Computed values

r²SCAN gives orthorhombic WNi₂Rh₃ (Cmmm) a mean interband ε2 from 800 to 2500 nm of 63.
r²SCAN predicts that monoclinic Ti₅O (C2/c) has a mean interband ε2 from 800 to 2500 nm of 37.
r²SCAN predicts that CrRh2Ir5 (I4/mmm) has a mean interband ε2 from 800 to 2500 nm of 73.
r²SCAN gives orthorhombic Ta₃InC (Cmcm) a mean interband ε2 from 800 to 2500 nm of 33.
r2SCAN+U gives CeBi2O4Te (P4/mmm) a mean interband ε2 from 800 to 2500 nm of 3.2.
r²SCAN predicts that rhombohedral La₆Ru₂IrAu (R3) has a mean interband ε2 from 800 to 2500 nm of 34.
r²SCAN predicts that tetragonal Sc₃Au₅ (P4/mmm) has a mean interband ε2 from 800 to 2500 nm of 19.
r²SCAN predicts that monoclinic Pd₆CuSb (C2/m) has a mean interband ε2 from 800 to 2500 nm of 45.